Within HISS, BaRh2AsP in I4mm is found to have a density of states within about 0.2 eV of the Fermi level of 0.384 states/eV per atom. Within WC, Rb2SrOsO6 in Fm-3m (remark: doubtful: it includes the strain energy of another functional's geometry) is found to have a formation energy of -1.84 eV/atom. Within rMS-RPBEl, trigonal LiRhS2 in P-3m1 is found to have a volume of 16.0 Å³/atom. zinc-blende AlP (under biaxial strain of +1% in the (110) plane) was studied in GFN1-xTB (tight binding), where its volume equals 21.8 Å³/atom. trigonal CoO2Se2Sr2Zn in P3m1 (-1% [11-20] uniaxial strain) was studied in PBEsol (remark: not the ground state; doubtful: the k-mesh, or the interpolation on it, may be too coarse; without LO-TO splitting), where its highest zone-center phonon frequency equals 619 cm-1. rock-salt OSr (under biaxial strain of -1.6% in the (001) plane) was studied in r2SCAN, where its calculated smallest direct gap equals 3.782 eV. Experimentally, unstrained OSr (NaCl type, Fm-3m) has a smallest direct gap of 5.79 eV (single crystal, 2 K, direct gap at X point). orthorhombic RuSi2Zr2 in Immm was studied in r²SCAN+rVV10, where its formation energy equals -0.97 eV/atom. Within PBEsol, monoclinic FrRbS3Se in Cm is found to have a density of 4.388 g/cm³, a mean distance to the nearest neighbour of 2.559 Å, a lattice constant a of 8.071 Å, a lattice constant b of 4.561 Å, a lattice constant c of 10.03 Å and a β of the conventional cell of 97.33 °.